- rutile SnO2, tin vacancy (V_Sn), charge -2, spin 1, about Ci symmetry, nucleus: Sn with 6 O at 1.93 to 2.12 Å, 2.1 Å from the atom with the most spin, mean of 2 alike: r2SCAN on HSE06 geometries (remark: this charge is never the stable one; the isotropic part lacks core polarization) ¹¹⁹Sn isotropic hyperfine parameter 89.5 MHz, axial hyperfine parameter b(¹¹⁹Sn) in A∥ = a + 2b 3.14 MHz